DFT results

W segregated at the Σ5 (310)[001] symmetric tilt grain boundary in bcc Mo, one solute atom per 0.78 nm² by RPBE (remark: only its sign in r2SCAN was checked against measurements) -> change in ideal work of separation per segregant atom, Rice-Wang thermodynamic model, segregant at its most favourable site on either fracture surface (negative if embrittling) -0.02 eV
O solute at the Σ5(310)[001] STGB in fcc Cu, one solute atom per 0.81 nm² by RPBE (remark: only its sign in r2SCAN was checked against measurements) -> change in ideal work of separation per segregant atom, Rice-Wang thermodynamic model, segregant at its most favourable site on either fracture surface (negative if embrittling) -1.10 eV